First-principles data

rs-AlN with 12.5 cation% Mg and 12.5 cation% Hf, zero pressure, one Al36Mg6Hf6N48 SQS
functional: HSE06 on r2SCAN+rVV10 geometries
remark: not checked against measurements
E_VBM − E_VBM(wurtzite), aligned at the anions: 0.01 eV
CBO with respect to the wurtzite phase (anion-aligned, positive if higher than in wurtzite): -0.16 eV

amorphous Al2O3 film surface with an areal OH density of 7.2/nm², HfCl4 adsorbed, cell footprint 1.11 nm²
functional: transition-state theory on HSE06-D3(BJ)//r2SCAN+rVV10
remark: not checked against measurements; includes a surface proton's move; one patch of a glass that a learned potential made; the slab has a lower form
activation energy of non-dissociative desorption at 250 °C (Arrhenius): 2.62 eV
log10 k_des (k_des in s⁻¹) for desorption of the intact molecule at 150 °C: -12.9
log10 k_des (k_des in s⁻¹) for desorption of the intact molecule at 250 °C: -6.9
log10 k_des (k_des in s⁻¹) for desorption of the intact molecule at 350 °C: -2.9
log10 k_des (k_des in s⁻¹) for desorption of the intact molecule at 450 °C: 0.0

diffusion of the Mo vacancy along the coincidence interface of tetragonal MoSi2(110) with bcc Ta(110), heterointerface cell of 3:7 surface cells at 24.7°, Ta lattice strained to fit by 1.4% and -3.1%
functional: r2SCAN meta-GGA
remark: this method missed its lab check; an idealized interface
migration barrier Em, [-111] direction: 3.87 eV
Ea for in-plane migration perpendicular to [-111]: 3.90 eV
lowest-direction migration energy relative to bulk: -2.03 eV
migration barrier in the easiest direction minus the bulk's, plus the segregation energy: -3.25 eV

aqueous [Ru(C2O4)(H2O)4], octahedral, singlet, ligand bound by 2 carboxyl O; ligand, in any protonation state: oxalate
functional: ωB97M-V/SMD//B3LYP-D4 with 12 explicit outer waters
total IAO charge on the outer water molecules: 0.18 e

decomposition of surface-bound CHCHCCHC to surface-bound CCHCCHC and hydrogen adatom on Rh(111)
functional: r2SCAN+rVV10//rev-vdW-DF2
remark: not checked against measurements; the slab's lower magnetic state isn't used
energy of reaction with all species adsorbed separately: 0.26 eV

clean (001) surface of germanium with 2×1 periodicity, reaction SiH2(g) → SiH2* (addition to dangling bonds; the Si atom bridges the two sites) at the two atoms of one dimer (bare Ge and bare Ge), cell cross-section 2.56 nm² parallel to the surface
functional: r2SCAN+rVV10
product Si–Ge distance for the shorter of the two bonds formed in the reaction: 2.36 Å
length of the longer of the two newly formed Si–Ge bonds in the product: 2.37 Å

OZn, substitutional boron on the zinc site, defect charge of +1
functional: r2SCAN meta-GGA
off-center displacement of B: 0.01 Å

S segregated at the Σ3 (112)[1-10] symmetric tilt grain boundary in fcc Ir, X_Ir substitutional at the GB, distance to GB plane 1.2 Å, one X atom per 0.72 nm²
functional: r2SCAN meta-GGA
remark: this method missed its lab check
segregation energy ΔE_seg from a bulk Ir substitutional site (negative if bound): -0.72 eV

RuO4 on unpassivated, bare Ta(110), coverage 0.81 per nm², reacted: split into RuO (on Ta) and 3 × O (on Ta), 3 Ru-O bonds opened
functional: r2SCAN+rVV10
shortest interfacial Ru-Ta bond, adsorbate Ru to substrate Ta: 2.36 Å
shortest interfacial O-Ta bond, adsorbate O to substrate Ta: 2.00 Å

freestanding (100)-oriented antipolar Pbca HfO2 thin film with a thickness of 6 cation layers, planes indexed using lattice constants 10.0, 5.2, 5.0 Å, after adsorption of 2 H2O on each face of the 26 Å² cell
functional: r2SCAN+rVV10
remark: not checked against measurements
σ_surf along the 5.04 Å cell vector (tension-positive convention): -1.39 N/m
τ⊥ (surface stress normal to the 5.04 Å cell edge, tension positive): -2.10 N/m
magnitude of the surface shear stress along the 5.04 Å cell edge: 0.00 N/m

decomposition of surface-bound MoO(OH)F2 to surface-bound MoO2F2 and hydrogen adatom on Mo(110)
functional: optB88-vdW//rev-vdW-DF2
remark: this method puts whole depositions too far uphill
energy of reaction with all species adsorbed separately: -0.97 eV

the gas-phase reaction Sb(SiMe3)3 + NH3 → Sb(SiMe3)2(NH2) + SiHMe3
functional: ωB97M(2)//PBE0-D3(BJ)
remark: not checked against measurements
reaction enthalpy at 298 K: 81.4 kJ/mol

GaInO4Zn (space group No. 10), substitutional nitrogen on the oxygen site paired with an oxygen vacancy, Ga and Zn ordered in rows, charge +1, Cs symmetry, local vibrational mode: the only one
functional: RPBE at r2SCAN's lattice
remark: its lab check passed, but had no case like this
harmonic frequency: 801 cm^-1

AlN, substitutional arsenic on the aluminum site, charge -1, spin 1/2, about Cs symmetry, nucleus: Al with 4 N at 1.82 to 1.91 Å, 3.43 Å from the atom with the most spin
functional: HSE06 hybrid DFT
remark: this charge is never the stable one; the isotropic part lacks core polarization
a_iso(²⁷Al): -6.31 MHz
²⁷Al anisotropic hyperfine constant b (A∥ = a + 2b): 1.04 MHz

substrate-free Hf0.5Zr0.5O2 film with a thickness of 4 cation layers, cut parallel to the (010) plane of the polar Pca21 crystal, c-axis polarization, plane-by-plane Hf/Zr alternation, top and bottom each with 2 × (2 F in place of one O) per 27 Å² cell
functional: r2SCAN+rVV10
remark: not checked against measurements; it may have no barrier to the lower form; only metastable; the k-mesh can miss a band edge
electron affinity Eea of the termination with the higher vacuum energy, using the bulk conduction band edge: 5.39 eV
electron affinity (EA) based on the bulk conduction band edge, on the side where the vacuum level is lower: 3.29 eV

interstitial C at the coincidence interface of IrAl(110) with Ta-terminated WC-type TaN(0001), most stable solute position, Γ = 1/1.14 atoms/nm², 9:16 interface supercell, twisted by 5.9°, TaN lattice strained -0.4% and -4.2%
functional: r2SCAN meta-GGA
remark: an idealized interface, with no sites tried inside the TaN
nearest Al neighbor distance of the C solute: 1.95 Å
nearest Ir neighbor distance of the C solute: 2.05 Å
nearest Ta neighbor distance of the C solute: 2.09 Å
Voronoi atomic volume of segregated C: 9.5 Å³